Relaxed structures from a DFT study of CHCC adsorbed on Al/Co-terminated CoAl(110) precovered with 6.6 O per nm²

They can include metastable forms and reference structures, such as a clean host or a free molecule. Learned potentials proposed many of the starting structures, and made any amorphous part.

A slab (Al32C3Co32HO6), relaxed in rev-vdW-DF2 with the first 32 atoms held:
74
Lattice="9.8332 0 0 -3.2777 9.2708 0 0 0 22.5" pbc="T T F"
Al 0 0 6
Co 2.458 0 6
Al 4.917 0 6
Co 7.375 0 6
Co -0.819 2.318 6
Al 1.639 2.318 6
Co 4.097 2.318 6
Al 6.555 2.318 6
Al -1.639 4.635 6
Co 0.819 4.635 6
Al 3.278 4.635 6
Co 5.736 4.635 6
Co -2.458 6.953 6
Al 0 6.953 6
Co 2.458 6.953 6
Al 4.917 6.953 6
Co 0.819 1.159 8.007
Al 3.278 1.159 8.007
Co 5.736 1.159 8.007
Al 8.194 1.159 8.007
Al 0 3.477 8.007
Co 2.458 3.477 8.007
Al 4.917 3.477 8.007
Co 7.375 3.477 8.007
Co -0.819 5.794 8.007
Al 1.639 5.794 8.007
Co 4.097 5.794 8.007
Al 6.555 5.794 8.007
Al -1.639 8.112 8.007
Co 0.819 8.112 8.007
Al 3.278 8.112 8.007
Co 5.736 8.112 8.007
Al 1.648 2.295 9.961
Al 6.544 2.306 9.966
Co 8.991 2.292 9.967
Co 0.832 4.646 10.007
Al 3.307 4.631 9.978
Co 5.74 4.636 10.039
Al 8.184 4.659 10.008
Al 0.009 6.941 10.014
Al 4.95 6.948 10.002
Co 2.468 6.96 10.021
Al -3.251 9.261 10
Al 1.654 9.263 9.98
Co 4.098 9.264 10.014
Co 2.465 0.002 10.072
Co 4.086 2.316 10.07
Co -2.429 6.951 10.076
Co 5.713 1.173 11.85
Al -0.179 3.443 11.912
Co 7.34 3.402 11.861
Co 2.388 3.488 11.884
Co 4.084 5.807 11.863
Co 0.824 8.149 11.852
Co 5.742 8.161 11.886
Co 0.807 1.269 11.96
Co -0.692 5.757 12.015
Al 8.192 1.202 12.166
Al 1.642 5.797 12.21
Al 6.535 5.83 12.294
Al 3.243 8.158 12.29
Al 4.819 3.519 12.359
Al -1.695 8.153 12.37
Al 3.166 1.255 12.625
O 6.245 4.27 13.148
O 4.675 1.949 13.233
C 1.428 2.473 13.239
O -2.003 6.623 13.235
O 2.926 6.617 13.167
O -0.265 8.86 13.21
O 4.573 9.011 13.161
C 1.226 3.82 13.441
C 0.214 4.799 13.527
H -0.355 4.954 14.454

A slab (Al32C3Co32HO6), relaxed in rev-vdW-DF2 with the first 32 atoms held:
74
Lattice="9.8332 0 0 -3.2777 9.2708 0 0 0 22.5" pbc="T T F"
Al 0 0 6
Co 2.458 0 6
Al 4.917 0 6
Co 7.375 0 6
Co -0.819 2.318 6
Al 1.639 2.318 6
Co 4.097 2.318 6
Al 6.555 2.318 6
Al -1.639 4.635 6
Co 0.819 4.635 6
Al 3.278 4.635 6
Co 5.736 4.635 6
Co -2.458 6.953 6
Al 0 6.953 6
Co 2.458 6.953 6
Al 4.917 6.953 6
Co 0.819 1.159 8.007
Al 3.278 1.159 8.007
Co 5.736 1.159 8.007
Al 8.194 1.159 8.007
Al 0 3.477 8.007
Co 2.458 3.477 8.007
Al 4.917 3.477 8.007
Co 7.375 3.477 8.007
Co -0.819 5.794 8.007
Al 1.639 5.794 8.007
Co 4.097 5.794 8.007
Al 6.555 5.794 8.007
Al -1.639 8.112 8.007
Co 0.819 8.112 8.007
Al 3.278 8.112 8.007
Co 5.736 8.112 8.007
Co 7.338 6.918 9.937
Co 2.473 0.005 9.993
Al 9.821 0.025 10.013
Al 1.653 2.303 10.023
Co 4.123 2.329 10.003
Al 6.603 2.317 9.999
Al -1.603 4.625 10.002
Al 3.303 4.632 9.971
Co 5.744 4.626 10.01
Al 0.002 6.939 9.988
Al 4.899 6.942 9.954
Al 1.655 9.253 10.028
Co 4.098 9.269 10.044
Co -0.775 2.315 10.085
Co 0.833 4.635 10.059
Co 2.434 6.95 10.076
Co 2.498 3.522 11.841
Co 4.103 5.811 11.837
Co 5.774 1.192 11.87
Co 7.422 3.521 11.889
Al -1.86 8.016 11.859
Co 5.677 8.028 11.856
Co 1.002 1.06 12.048
Co -0.835 5.902 11.963
Co 0.646 8.11 11.98
Al 3.375 1.298 12.117
Al 6.558 5.821 12.157
Al 8.223 1.201 12.324
Al 4.928 3.557 12.319
Al -0.04 3.523 12.419
Al 1.593 5.86 12.4
Al 3.144 8.181 12.386
O 4.601 8.908 13.149
C 2.201 0.03 13.212
O -0.285 1.962 13.248
O 4.638 2.008 13.185
O 1.419 4.252 13.172
O 6.275 4.375 13.187
O 3.033 6.578 13.182
C -0.086 6.865 13.546
C -0.524 8.182 13.615
H 0.356 6.417 14.452

A slab (Al32C3Co32HO6), relaxed in rev-vdW-DF2 with the first 32 atoms held:
74
Lattice="9.8332 0 0 -3.2777 9.2708 0 0 0 22.5" pbc="T T F"
Al 0 0 6
Co 2.458 0 6
Al 4.917 0 6
Co 7.375 0 6
Co -0.819 2.318 6
Al 1.639 2.318 6
Co 4.097 2.318 6
Al 6.555 2.318 6
Al -1.639 4.635 6
Co 0.819 4.635 6
Al 3.278 4.635 6
Co 5.736 4.635 6
Co -2.458 6.953 6
Al 0 6.953 6
Co 2.458 6.953 6
Al 4.917 6.953 6
Co 0.819 1.159 8.007
Al 3.278 1.159 8.007
Co 5.736 1.159 8.007
Al 8.194 1.159 8.007
Al 0 3.477 8.007
Co 2.458 3.477 8.007
Al 4.917 3.477 8.007
Co 7.375 3.477 8.007
Co -0.819 5.794 8.007
Al 1.639 5.794 8.007
Co 4.097 5.794 8.007
Al 6.555 5.794 8.007
Al -1.639 8.112 8.007
Co 0.819 8.112 8.007
Al 3.278 8.112 8.007
Co 5.736 8.112 8.007
Co 7.379 0 10.002
Al 1.665 2.323 10.005
Al 6.567 2.33 9.964
Co 9.011 2.303 9.994
Co 0.825 4.632 10.006
Al 3.298 4.61 10.028
Al 8.179 4.633 9.993
Al -0.012 6.944 9.975
Al 4.928 6.935 10.018
Co -2.46 6.958 10.041
Co 2.453 6.96 9.98
Al -3.253 9.26 9.986
Al 1.659 9.266 9.966
Co 2.47 0.011 10.072
Co 4.094 2.305 10.052
Co 5.728 4.632 10.065
Co 5.716 1.219 11.803
Co 0.809 8.122 11.805
Co 0.748 1.266 11.934
Co 7.377 3.432 11.899
Co -0.804 5.766 11.881
Co 4.015 5.82 11.909
Co 5.728 8.168 11.876
Al -0.108 3.507 12.063
Co 2.294 3.639 12.06
Al 1.538 5.857 12.095
Al 8.166 1.224 12.159
Al 3.256 8.237 12.218
Al 6.456 5.791 12.314
Al 3.169 1.15 12.44
Al -1.705 8.187 12.368
O 4.642 1.885 13.143
Al 4.726 3.646 13.056
O -1.991 6.595 13.134
O 2.741 6.767 13.095
O -0.238 8.81 13.198
O 4.577 9.03 13.163
C 1.468 2.157 13.345
O 6.353 4.256 13.285
C 2.169 3.053 13.991
C 3.059 4.078 14.07
H 2.829 5.007 14.598

A slab (Al32C3Co32HO6), relaxed in rev-vdW-DF2 with the first 32 atoms held:
74
Lattice="9.8332 0 0 -3.2777 9.2708 0 0 0 22.5" pbc="T T F"
Al 0 0 6
Co 2.458 0 6
Al 4.917 0 6
Co 7.375 0 6
Co -0.819 2.318 6
Al 1.639 2.318 6
Co 4.097 2.318 6
Al 6.555 2.318 6
Al -1.639 4.635 6
Co 0.819 4.635 6
Al 3.278 4.635 6
Co 5.736 4.635 6
Co -2.458 6.953 6
Al 0 6.953 6
Co 2.458 6.953 6
Al 4.917 6.953 6
Co 0.819 1.159 8.007
Al 3.278 1.159 8.007
Co 5.736 1.159 8.007
Al 8.194 1.159 8.007
Al 0 3.477 8.007
Co 2.458 3.477 8.007
Al 4.917 3.477 8.007
Co 7.375 3.477 8.007
Co -0.819 5.794 8.007
Al 1.639 5.794 8.007
Co 4.097 5.794 8.007
Al 6.555 5.794 8.007
Al -1.639 8.112 8.007
Co 0.819 8.112 8.007
Al 3.278 8.112 8.007
Co 5.736 8.112 8.007
Al 3.243 4.583 9.908
Al 4.94 6.992 9.906
Co 2.447 0.002 10.046
Al 4.907 0.02 9.983
Co -0.808 2.303 10.022
Al 1.652 2.321 10.046
Al 6.557 2.331 10.013
Al -1.634 4.635 9.993
Co 0.827 4.645 10.002
Co 5.736 4.653 10.042
Al -0.01 6.956 9.984
Co 2.476 6.965 10.02
Co 4.071 9.265 10.042
Co 4.098 2.323 10.083
Co -2.453 6.946 10.06
Al 6.543 9.248 10.056
Co 4.114 5.725 11.66
Co 0.809 8.134 11.816
Co 5.737 1.149 11.867
Co 7.498 3.449 11.885
Co -0.715 5.73 11.882
Co 5.603 7.857 11.935
Co 0.752 1.211 11.964
Co 2.513 3.716 12.012
Al 8.226 1.113 12.137
Al 0.059 3.482 12.073
Al 1.621 5.854 12.209
Al 3.226 1.222 12.286
Al -1.69 8.094 12.271
Al 4.93 3.427 12.534
Al 6.614 5.855 12.661
Al 3.375 8.176 12.663
O 1.957 0.32 13.192
O 6.396 4.186 13.222
O 1.862 7.378 13.161
O 6.964 0.539 13.279
O 4.557 1.861 13.27
C 3.413 4.831 13.251
O -1.705 6.581 13.262
C 4.154 5.873 13.64
C 4.962 6.996 13.675
H 5.268 7.45 14.634

A slab (Al32C3Co32HO6), relaxed in rev-vdW-DF2 with the first 32 atoms held:
74
Lattice="9.8332 0 0 -3.2777 9.2708 0 0 0 22.5" pbc="T T F"
Al 0 0 6
Co 2.458 0 6
Al 4.917 0 6
Co 7.375 0 6
Co -0.819 2.318 6
Al 1.639 2.318 6
Co 4.097 2.318 6
Al 6.555 2.318 6
Al -1.639 4.635 6
Co 0.819 4.635 6
Al 3.278 4.635 6
Co 5.736 4.635 6
Co -2.458 6.953 6
Al 0 6.953 6
Co 2.458 6.953 6
Al 4.917 6.953 6
Co 0.819 1.159 8.007
Al 3.278 1.159 8.007
Co 5.736 1.159 8.007
Al 8.194 1.159 8.007
Al 0 3.477 8.007
Co 2.458 3.477 8.007
Al 4.917 3.477 8.007
Co 7.375 3.477 8.007
Co -0.819 5.794 8.007
Al 1.639 5.794 8.007
Co 4.097 5.794 8.007
Al 6.555 5.794 8.007
Al -1.639 8.112 8.007
Co 0.819 8.112 8.007
Al 3.278 8.112 8.007
Co 5.736 8.112 8.007
Al 0.002 0.01 10.002
Co 7.381 0.002 10.021
Al 1.648 2.285 10.001
Co 4.092 2.311 10.033
Al 6.527 2.324 9.978
Co 8.994 2.309 9.983
Co 0.843 4.646 9.962
Al 3.297 4.645 9.985
Al 8.181 4.654 9.957
Al -0.01 6.945 10.004
Co 2.455 6.964 10.026
Al 4.912 6.954 10.011
Al 1.63 9.268 9.991
Co 5.74 4.639 10.088
Co -2.455 6.952 10.076
Co -0.84 9.269 10.065
Co 5.738 1.156 11.858
Al 0.157 3.509 11.892
Co 2.457 3.518 11.859
Co 7.441 3.468 11.886
Co 4.075 5.801 11.882
Co 0.78 8.115 11.879
Co 5.756 8.134 11.865
Co 0.685 1.187 12.01
Co -0.823 5.665 11.962
Al 1.591 5.794 12.141
Al 3.28 1.175 12.211
Al 8.167 1.166 12.217
Al 3.276 8.086 12.241
Al -1.63 8.03 12.29
Al 4.983 3.464 12.36
Al 6.64 5.714 12.65
O 6.884 0.326 13.162
O 3.565 2.672 13.156
C -1.428 4.462 13.247
O 2.739 6.672 13.196
O 6.823 7.386 13.241
O -0.419 9 13.178
O 5.176 4.98 13.286
C 8.606 3.111 13.432
C -0.19 2.142 13.499
H 0.39 2.02 14.428
